1. gaseous Rh(Me-amd)(C2H4), name: (N,N'-dimethylacetamidinato)(ethylene)rhodium: ωB97X-D3(BJ) q_Hirshfeld(Rh) 0.28 e, Hirshfeld charge on the N,N'-dimethylacetamidinato ligand -0.11 e, Hirshfeld partial charge on the coordinated ethylene -0.16 e
2. gaseous RhCl(CO)3, name: tricarbonylchlororhodium: ωB97X-D3(BJ) q_Hirshfeld(Rh) 0.20 e, q_Hirshfeld(Cl) -0.33 e, least positive Hirshfeld partial charge among the CO ligands -0.02 e, most positive stockholder (Hirshfeld) charge on a single carbon monoxide ligand 0.08 e
3. gaseous Rh(MeCp)(C2H4)⁻, doublet, anion of: (ethylene)(methylcyclopentadienyl)rhodium: ωB97X-D3(BJ) q_Hirshfeld(Rh) 0.16 e, q_Hirshfeld(MeCp) -0.64 e, Hirshfeld partial charge on the coordinated ethylene -0.52 e, Hirshfeld spin population on the Rh atom 0.81, Hirshfeld-partitioned spin population of the methylcyclopentadienide ligand 0.16, Hirshfeld spin population on the ethylene ligand 0.03
4. gaseous RhCl(OH)⁺, triplet, cation of: chloro(hydroxo)rhodium: ωB97X-D3(BJ) q_Hirshfeld(Rh) 0.88 e, q_Hirshfeld(Cl) 0.06 e, charge on the hydroxy group from Hirshfeld population analysis 0.07 e, Hirshfeld spin population on the Rh atom 1.39, Hirshfeld spin population on the Cl atom 0.30, Hirshfeld spin density on the hydroxide ligand 0.31
5. gaseous RhCp(CO)(OH2)⁻, doublet, in loosely held pieces, anion of: aqua(carbonyl)(cyclopentadienyl)rhodium: ωB97X-D3(BJ) q_Hirshfeld(Rh) 0.06 e, Hirshfeld spin population on the Rh atom 0.76
6. gaseous RhCp(CO)(CNMe)⁺, doublet, cation of: carbonyl(cyclopentadienyl)(methyl isocyanide)rhodium: ωB97X-D3(BJ) q_Hirshfeld(Rh) 0.37 e, net Hirshfeld charge on the C₅H₅ ligand 0.26 e, Hirshfeld charge on the CO ligand 0.09 e, Hirshfeld charge on the methyl isocyanide ligand 0.28 e, Hirshfeld spin population on the Rh atom 0.60, Hirshfeld spin population on the Cp ligand 0.30
7. gaseous RhF(CO)2⁺, doublet, cation of: dicarbonylfluororhodium: ωB97X-D3(BJ) q_Hirshfeld(Rh) 0.79 e, q_Hirshfeld(F) -0.26 e, least positive Hirshfeld partial charge among the CO ligands 0.20 e, most positive stockholder (Hirshfeld) charge on a single carbon monoxide ligand 0.27 e, Hirshfeld spin population on the Rh atom 0.95, Hirshfeld spin population on the F atom 0.02
8. gaseous RhCl(PF3)2, name: chlorobis(trifluorophosphine)rhodium: ωB97X-D3(BJ) q_Hirshfeld(Rh) 0.13 e, q_Hirshfeld(Cl) -0.31 e, least positive Hirshfeld charge on one trifluorophosphine ligand 0.04 e, most positive Hirshfeld charge on one trifluorophosphine ligand 0.13 e